Computed values

Sr2CuO2Cl in R-3m, neutral O vacancy, 24-atom cell; r²SCAN; calculated widest gap near the Fermi level: 1.790 eV; calculated gap between filled and empty levels: 1.790 eV
BaPdIn in P6̄2m, no. 189; r2SCAN+D3(BJ); density of states within about 0.2 eV of the Fermi level: 0.613 states/eV per atom
Ru₆GeSi₅ in Pmmm, no. 47, neutral Si vacancy (site 1 of 3), 24-site supercell; GGA-PBEsol; density of states within about 0.4 eV of the Fermi level: 0.382 states/eV per atom
In₄P₂AsSb in Cm, no. 8, neutral P-on-Sb antisite (site 2 of 2), 32-atom supercell, referenced to the pure elements; GGA-PBEsol; formation energy: -0.3 eV
PtPd₉Au₂ in P4/mmm, no. 123, neutral Au vacancy, 24-site supercell; TM; density of states within about 0.4 eV of the Fermi level: 1.510 states/eV per atom
WRh in Pmma, (100) surface, 6.6 Å film; r²SCAN; work function: 5.0 eV
MnRhP in Pnma, no. 62; PET-OMat-S (machine-learned potential); volume: 13 Å³/atom
Rb₄Au₂O(010) surface in C2/m, no. 12, 6.5 Å thick film; r2SCAN+D3(BJ); surface energy: 0.3 J/m2
Fe₂PtPdNi₂(110) surface in P4/mmm, no. 123, 3.7 Å thick film; r2SCAN+rVV10; magnetic moment: 1.5 μB/atom
Mg₄La₂PtAg(110) surface in Amm2, no. 38, 3.9 Å thick film; vdW-DF2; work function: 2.3 eV
Pb₅Se₄Te in Immm, no. 71; GGA-PBEsol (remark: doubtful: the gap is so narrow that the bands may be crossed or inverted); calculated band gap: 0.1 eV
BaAuIn3 in I4mm, neutral In vacancy (5-fold site), 25-atom cell; r2SCAN+D4; density of states within about 0.4 eV of the Fermi level: 0.451 states/eV per atom
In3Al4As4Sb3 in Cm, Mg substituting for Al (site 4 of 4), 1 in 12; PET-OMat-S+D3(BJ) (machine-learned potential); substitution energy: 0.2 eV
Zr₂CuZn₆, film with its surfaces parallel to the (0001) planes, thickness ≈ 11 Å, indices referred to the ordered cell, Mg substituted for the outermost Zn; HSE06; work function: 3.9 eV
Ca2YAu3 in Cmmm, neutral Ca vacancy, 24-atom cell; r²SCAN; largest shift of a host atom: 0.696 Å
CaCu₁₂ in C2/m, no. 12, neutral C interstitial, 26-site supercell; BEEF-vdW; density of states within about 0.4 eV of the Fermi level: 0.332 states/eV per atom